Computed values

Formula	Space group	experiment	Theory	Remark	Result
Zn5SeTe4	Imm2	-	DFT-PBEsol	without LO-TO splitting	highest zone-center phonon 213 cm⁻¹
pyrite-type germania	-	GeO2 (rutile structure, P42/mnm): bulk modulus 257.6 GPa (298 K, adiabatic)	DFT-PBEsol	-	bulk modulus 257 GPa